Simulation summary

HISS predicts that the (110) surface of Co2Ni2GeSi3 (Fmm2) (6.6 Å film) (remark: doubtful: it includes the strain energy of another functional's geometry) has a surface energy γ of 1.09 J/m2. PET-MAD-S 1.6 (machine-learned potential) predicts that a (110) slab of Nb3Cu2 (I4/mmm, no. 139) (9.2 Å film) has a surface energy γ of 2.01 J/m2. AM05 gives a (110) slab of Sr3Mg2 (P4/mmm, no. 123) (11.8 Å film) a surface energy γ of 0.63 J/m2. GGA-PBEsol predicts that a (100) slab of HfCo2Ga5 (I4/mmm, no. 139) (3.9 Å film) has a surface energy γ of 1.82 J/m2. r²SCAN gives a (110) slab of Ru4Pt3 (I4/mmm, no. 139) (7.6 Å film) a surface energy γ of 2.83 J/m2. HSE predicts that a (11-20) slab of ZrInSeS (R3m, no. 160) (5.4 Å film) (remark: doubtful: it includes the strain energy of another functional's geometry) has a surface energy γ of 0.48 J/m2. GGA-PBEsol predicts that the (110) surface of Sc2RhZn (Fm-3m) (11.5 Å film) has a surface energy γ of 1.43 J/m2. BEEF-vdW predicts that a (010) slab of Hf3TaNb2C6 (C2/m, no. 12) (9.6 Å film) (remark: doubtful: it includes the strain energy of another functional's geometry) has a surface energy γ of 3.41 J/m2.